Calculated properties

AlN (space group P63mc), Si on N's site at the prismatic stacking fault on (11-20), with a shift of 1/2[1-101], charge -1 by PBEsol on r²SCAN geometries (remark: not checked against measurements) -> E_seg at the site nearest the fault plane, negative for binding -1.259 eV
cubic Pt (space group Fm-3m), Sn replacing Pt at the peak of the γ-surface path for a 1/6[11-2] displacement on (111) by RPBE on r²SCAN geometries (remark: not checked against measurements) -> E_seg at the site nearest the fault plane, negative for binding -0.137 eV
germanium substituting for a single silicon atom 0.6 Å beneath the nickel-terminated (100) surface of delta-Ni2Si, b < a < c setting by BEEF-vdW on rescaled rev-vdW-DF2 geometries (remark: the same calculation in rev-vdW-DF2 missed its lab check on pure metals) -> segregation energy E_seg with respect to the same type of site at a depth of 3.5 Å (negative if this site is favoured) -0.58 eV
cubic Si (space group Fd-3m), Pb solute atom at an Si lattice site, coherent TB on (111),, in the q = 0 charge state by r²SCAN (VASP) (remark: not checked against measurements) -> E_seg at the site nearest the fault plane, negative for binding -0.077 eV, change in fault energy per 1% of sites, estimated for a dilute random solid solution -0.6 mJ/m²
cubic RhAl (space group Pm-3m), substitutional Pd on the Rh sublattice at an anti-phase boundary on (110), displacement vector 1/2[1-11], after lateral displacement from the ideal structure by PBEsol on r²SCAN geometries (remark: not checked against measurements) -> E_seg at the site nearest the fault plane, negative for binding -0.668 eV
BN (space group F-43m), Ti on B's site at the coherent twin boundary on (111), a rotation twin, charge +1 by r²SCAN (remark: not checked against measurements) -> dopant segregation energy at the site closest to the fault plane, taken from the side of the polar fault with the lower dopant energy, negative values meaning segregation is favored -0.057 eV, dopant segregation energy at the most favorable site near the fault, taken from the side of the polar fault with the lower dopant energy, negative values meaning segregation is favored -0.394 eV
cubic Ta (space group Im-3m), Al solute atom at an Ta lattice site, coherent TB on (112),, after shear displacement parallel to the boundary plane, starting from the ideal structure by r²SCAN (remark: not checked against measurements; the reference site may not be converged) -> E_seg at the site nearest the fault plane, negative for binding -0.094 eV
cubic IrAl (space group Pm-3m), substitutional Fe on the Al sublattice at an anti-phase boundary on (110), displacement vector 1/2[1-11], after lateral displacement from the ideal structure by PBEsol on r²SCAN geometries (remark: not checked against measurements) -> E_seg at the site nearest the fault plane, negative for binding 0.091 eV, segregation energy at the lowest-energy site near the fault (negative = bound) 0.005 eV